According to r2SCAN on r2SCAN+rVV10 geometries, a surface O atom (bonded to H and Si, and to Hf of the adsorbate; level with the adsorbate-free surface's top heavy atom) beside the adsorbed product of the step Hf-O-H* + Sn(NMe2)4 → Hf-O-Sn(NMe2)3* + HNMe2 (earlier: HfCl4 binds at O-H and loses Cl as HCl, then H2O replaces the grafted group's Cl with OH, releasing HCl (three times)) on α-cristobalite SiO2 (101) with silanol number α_OH = 4.9 nm⁻² (single silanols) (surface coverage 0.61 nm⁻²) (remark: the product may have lower forms) has a ground-state partial charge on O from Bader analysis of -1.50 e and a net Bader charge of the core-ionized oxygen atom, core-hole charge included of -0.90 e. According to r2SCAN on r2SCAN+rVV10 geometries, an O atom (bonded to H and C, and to Hf of the surface) of intact adsorbed CF3COOH on amorphous HfO2 with 6.7 OH per nm² (coverage 0.84 per nm²) (remark: one small patch, and a learned potential made the glass; at best metastable, as a reacted form is lower; a bond of the surface opens) has a ground-state partial charge on O from Bader analysis of -1.18 e, a net Bader charge of the core-ionized oxygen atom, core-hole charge included of -0.89 e and an adsorbate's uptake of Bader electrons in response to core ionisation (overstates the charge transfer) of 0.25. At the r²SCAN level, Sb incorporated on the Al sublattice in α-Al2O3 [R-3c] (net charge 0 e) shows a 3-atom average of the O net atomic charge (Bader) at 2.1 Å from the defect center of -1.60 e, a 3-atom average of the O net atomic charge (Bader) at 2.2 Å from the defect center of -1.60 e, a 4-atom average of the Al net atomic charge (Bader) at 2.9 Å from the defect center of 2.51 e, a 3-atom average of the O net atomic charge (Bader) at 3.1 Å from the defect center of -1.68 e, a 2-atom average of the O net atomic charge (Bader) at 3.2 Å from the defect center of -1.67 e and a 3-atom average of the O net atomic charge (Bader) at 4.2 Å from the defect center of -1.67 e.